DFT results

Q: What does CCSD(T)//ωB97X-D3(BJ) give for the gas-phase proton-transfer reaction TaF5 + HI → TaF4I + HF (remark: the same calculation in ωB97M-V missed its lab check on transition metals' reaction enthalpies)?
A: The reaction enthalpy at 298 K is 46.5 kJ/mol.